Simulation summary

Task: estimate the HSE06 result for Zr4V8W4CN7 (Fmm2) (remark: doubtful: it includes the strain energy of another functional's geometry).
Answer: energy of mixing from ZrV2WN2 and ZrV2WC2 in the Pmma structure 1.846 meV/atom

Q: What does LDA give for orthorhombic SrCaMgAsSb (Cmc2$_1$) (remark: doubtful: it includes the strain energy of another functional's geometry)?
A: The formation energy is -1.04 eV/atom.

Task: estimate the HSE06 result for trigonal Ni$_3$Cu$_2$Ga (10$\bar{1}$0) (P$\bar{3}$m1) (slab thickness = 10.3 Å) (remark: doubtful: it includes the strain energy of another functional's geometry).
Answer: surface energy 1.94 J/m2

Task: estimate the r²SCAN result for trigonal Hf$_2$Zr$_2$CN$_3$ (P3m1).
Answer: density of states within about 0.4 eV of the Fermi level 0.243 states/eV per atom

Task: estimate the LDA result for tetragonal Y$_2$ZrSb$_3$ (110) (I4/mmm) (slab thickness = 12.0 Å).
Answer: work function 3.88 eV

Q: What does PBEsol give for a Tl$_{Hg}$ center (site 3 of 4) in monoclinic CdHg$_2$Te$_3$ (Pm) (substituted fraction x = 1/8)?
A: The substitution energy is 0.49 eV.

Task: estimate the PBEsol+D3(BJ) result for SrAuP (Cmc21) (remark: doubtful: the gap is so narrow that the bands may be crossed or inverted).
Answer: computed smallest direct gap 0.178 eV

Q: What does r²SCAN give for monoclinic Pd$_5$Se (100) (C2/m) (slab thickness = 15.4 Å)?
A: The mean distance to the nearest neighbour is 2.546 Å, the distance between the film's outermost nuclei is 14.16 Å and the shortest distance between two atoms is 2.410 Å.